Computed values

Cs2SnCl2I2 (space group I4/mmm), (100) surface, 11.1 Å film by HSE06 -> surface energy 0.1 J/m2
Sr2TiAlO6 (space group Fm-3m), La substitutional on Sr (La_Sr), 1 in 8 by r²SCAN+SOC -> density of states within about 0.4 eV of the Fermi level 0.399 states/eV per atom
Pt2NiAg (space group R-3m) by BEEF-vdW -> net magnetic moment 0.3 μB/atom
ScAgSn(11-20) surface (space group P-6m2), 7.0 Å film by vdW-DF (remark: doubtful: it includes the strain energy of another functional's geometry) -> surface energy 0.9 J/m2
Fe2Zr3Si4(010) surface (space group C2/m), 7.8 Å film by HISS -> density of states within about 0.2 eV of the Fermi level 0.293 states/eV per atom, spin polarisation near the Fermi level -11.30 %, largest spin moment on one atom 2.877 μB
IrIn2BiO8(010) surface (space group Cmmm), 10.4 Å film by HSE06 (remark: not the ground state) -> calculated band gap 1.0 eV
hcp Ag (space group P63/mmc), Fe substituting for Ag, 1 in 36 by r2SCAN -> density of states within about 0.4 eV of the Fermi level 0.316 states/eV per atom, spin polarisation near the Fermi level -17.62 %, largest spin moment on one atom 3.418 μB
ordered Hf2NiAs0.5P0.5 (space group P-1) by r²SCAN+rVV10 (remark: doubtful: it includes the strain energy of another functional's geometry) -> formation energy -1.0 eV/atom
Ba3Ag3Al2CdGe6 (space group F222) by r2SCAN -> density of states within about 0.4 eV of the Fermi level 0.238 states/eV per atom, energy of mixing from BaAgAlGe2 and BaAgCdGe2 in the I-4m2 structure -11.63 meV/atom
CaEuFe4Si4 (space group Cmmm) by PBEsol -> formation energy -0.6 eV/atom
ordered Al0.4Ga0.6P0.4As0.6 (space group Cm) by PBEsol -> volume 22 Å³/atom
Y2PdGa(110) surface (space group Fm-3m), 7.4 Å film by r²SCAN+D3(BJ)-ATM -> work function 3.6 eV
RbIO2F2(100) surface (space group Pca21), 4.2 Å film by r²SCAN+rVV10 -> ionization energy 7.2 eV
Mg2RuH6 (space group Fm-3m), neutral Mg antisite on the Ru site (Mg_Ru), 72-atom cell, from the pure elements by SevenNet-l3i5 (machine-learned potential) -> formation energy 2.5 eV
UCoAs2 (space group P4/nmm), (100) surface, 3.9 Å film by r2SCAN -> density of states within about 0.2 eV of the Fermi level 0.984 states/eV per atom, spin polarisation near the Fermi level 41.30 %, largest spin moment on one atom 1.799 μB
ZnIn5Te8 (space group C2), neutral Te vacancy (V_Te) (site 4 of 4), 28-atom cell by r2SCAN -> mean outward shift of the defect site's first shell of neighbours -0.611 Å, largest shift of a host atom 0.839 Å
RbBaHgBi (space group F-43m), (110) surface, 11.9 Å film by PBEsol -> ionization energy 2.8 eV
Pb2HfNbO6 (space group I4mm), neutral O vacancy (V_O) (site 2 of 3), 30-atom cell by r2SCAN -> mean outward shift of the defect site's first shell of neighbours -0.124 Å, largest shift of a host atom 0.207 Å
CaZrO3 (space group Cmcm) by TASK -> calculated smallest direct gap 4.545 eV
γ-BeCu(110) surface, 20.7 Å film by LDA -> work function 5.3 eV
Ba6Sr2Pd(111) surface (space group Fm-3m), 7.2 Å film by N12 -> work function 2.0 eV
Ga5AlAs3Sb3 (space group Pm), neutral Al antisite on the As site (Al_As) (site 2 of 3), 24-atom cell by HSE06 -> calculated gap between filled and empty levels 0.000 eV
Pd4Ge(100) surface (space group Cmmm), 6.0 Å film by rev-vdW-DF2 (remark: doubtful) -> density of states within about 0.2 eV of the Fermi level 0.550 states/eV per atom
ordered W0.5Mo0.5CuAl4 (space group P312), neutral Mo antisite on the Cu site (Mo_Cu) (next to 9 Al and 3 W), 36-atom cell, from the pure elements by PBEsol -> formation energy -1.4 eV
PdIn2(100) surface (space group I4/mcm), 6.5 Å film by v2-sregTM -> calculated band gap 0.0 eV
La3NOS2 (space group C2/m) by MACE-MPA-0 (machine-learned potential) -> volume 23 Å³/atom
TaPd8(100) surface (space group I4/mmm), 8.2 Å film by EAM (force field) -> surface energy 1.6 J/m2
ordered Hg0.4Zn0.6S(010) surface (space group Imm2), 9.9 Å film by GAM -> electron affinity 4.1 eV
NiCuAl3(11-20) surface (space group R3m), 6.9 Å film by r2SCAN (remark: doubtful) -> density of states within about 0.2 eV of the Fermi level 0.444 states/eV per atom
Al2SiS (space group I-42d) by HSE06 -> calculated smallest direct gap 2.146 eV, hole mass (harmonic mean over directions) 0.580 m_e
SrAg2Te2(010) surface (space group C2/c), 8.8 Å film by PBEsol -> electron affinity 2.6 eV
HfCo2P2 (space group P-3m1) by HISS -> calculated band gap 0.0 eV